Computed values

Calculations on monoclinic Au2Ga2SSe3 [C2, No. 5] with HSE06 hybrid DFT yield an E_form of -0.44 eV atom⁻¹.

Calculations on rhombohedral TaMo2N3 [R32, No. 155] with DFT (PBEsol) yield an E_form of -0.78 eV atom⁻¹.

Calculations on Al5Ge3 [P1] with MACE-MPA-0 (machine-learned potential) yield an E_form of 0.12 eV atom⁻¹.

Calculations on monoclinic NaLa2TlTe4 [P2/m, No. 10] with vdW-DF3-opt2 yield an E_form of -1.28 eV atom⁻¹.

Calculations on tetragonal SrCaMo2O8 [I-4, No. 82] with DFT-LDA yield an E_form of -2.88 eV atom⁻¹.

With TPSS, we obtain for rhombohedral CuSiAsO [R3m, No. 160] (remark: doubtful: it includes the strain energy of another functional's geometry) an E_form of -0.57 eV atom⁻¹.

Calculations on trigonal Sc2HfRu2 [P-3m1, No. 164] with MACE-MPA-0 (machine-learned potential) yield an E_form of -0.43 eV atom⁻¹.

Calculations on orthorhombic Pt3ZnO6 [Cmmm, No. 65] with r2SCAN+rVV10 (remark: doubtful: it includes the strain energy of another functional's geometry) yield an E_form of -0.89 eV atom⁻¹.